[r2SCAN meta-GGA] cubic InSb (F-43m, no. 216), (111)[1-10] shear loading, all other σij = 0: strain normal to the plane (at 1.4% shear strain) = 0.0 %, strain normal to the plane (at 3.5% shear strain) = 0.0 %, strain normal to the plane (at 7% shear strain) = 0.0 %, strain normal to the plane (at 10.5% shear strain) = 0.1 %, strain normal to the plane (at 14% shear strain) = 0.2 %, strain normal to the plane (at 17.5% shear strain) = 0.2 %